compound & space group & system & theory & remark & result \\
\hline
monoclinic Ni5 Pt1 & No. 10 & - & MACE-MPA-0 (machine-learned potential) & without LO-TO splitting & highest Γ-point phonon frequency 268 1/cm \\
trigonal C3 Mo1 N3 Nb5 & No. 156 & +1.5% biaxial strain in the (0001) plane & LDA+SOC & - & DOS within ~0.4 eV of E$_{F}$ 0.465 states/eV per atom \\
Mn3PtN & R-3m & +3% biaxial strain in the (10-10) plane & DFT-PBEsol & - & computed VBM–CBM gap 0.0 eV \\
hexagonal ordered Sn$_{1.5}$Ge$_{1.5}$N$_{4}$ & No. 174 & - & DFT-PBE & doubtful: it includes the strain energy of another functional's geometry & ΔH$_{f}$ 0.3 eV/atom \\
trigonal Al1 As1 Ga1 Sb1 & No. 156 & -0.5% uniaxial strain along [1-100] & DFT-PBE & - & strain-induced change in total energy 0.104 meV atom⁻¹; applied uniaxial stress (σ > 0 for tension) -0.328 GPa \\
trigonal C2 Mo1 Si1 & No. 156 & - & PET-OMat-S (machine-learned potential) & without LO-TO splitting & highest Γ-point phonon frequency 780 1/cm \\
trigonal Mn2 Te3 Zn1 & No. 164 & - & DFT-PBE & - & computed VBM–CBM gap 0.0 eV \\
orthorhombic V1 W2 & No. 69 & -1.6% biaxial strain in the (001) plane & DFT-PBEsol & - & DOS within ~0.2 eV of E$_{F}$ 0.533 states/eV per atom; average v$_{F}$ 6.584 10⁵ m/s; strain-induced change in total energy 11.73 meV atom⁻¹; average in-plane stress (tensile positive) -8.215 GPa \\